First-principles data

Formula & Symmetry & Method & Result \\
\hline
strontianite (SrCO$_3$) & Pnma & GW (G₀W₀@r²SCAN) & calculated direct gap E$_g$^dir 8.24 eV; quasiparticle residue at the top of the valence band 0.81; CBM quasiparticle weight Z 0.85; calculated SOC-corrected band gap 8.22 eV; calculated minimum vertical band gap in the presence of SOC 8.24 eV \\
BaYFeO4 & Pnma & HSE06 & calculated direct gap E$_g$^dir 3.63 eV \\
Na$_2$LiVF$_6$ & P2$_1$/c & HSE06 & calculated direct gap E$_g$^dir 3.68 eV \\
C$_{18}$H$_{12}$N$_2$O$_4$ & P$\bar{1}$ & HSE06 & calculated direct gap E$_g$^dir 4.24 eV; calculated SOC-corrected band gap 4.24 eV \\
C$_7$H$_{16}$AgB$_{11}$N$_4$ & P$\bar{1}$ & HSE06 & calculated direct gap E$_g$^dir 6.03 eV; calculated SOC-corrected band gap 5.92 eV \\
SrTi$_4$O$_8$ & P$\bar{1}$ & GW (G₀W₀@HSE06) & calculated direct gap E$_g$^dir 2.29 eV; calculated SOC-corrected band gap 2.20 eV; quasiparticle residue at the top of the valence band 0.73; CBM quasiparticle weight Z 0.76 \\
Gd3NbO7 & C2221 & HSE06 & calculated direct gap E$_g$^dir 4.58 eV \\
La$_2$NiTiO$_6$ & R$\bar{3}$ & HSE06 & calculated direct gap E$_g$^dir 4.55 eV \\